Simulation summary

Hf2ZrMoC4 in C2/m, +1.5% shear strain between [100] and [010]
functional: PBE
average distance from each atom to its closest neighbor: 2.256 Å
shortest Hf–neighbor distance in the first coordination shell: 2.285 Å
longest center-to-vertex distance in the Hf coordination polyhedron: 2.332 Å

Li2Co3NbO8 in R-3m
functional: mBJ
computed smallest valence-to-conduction band gap at the same k-point: 3.125 eV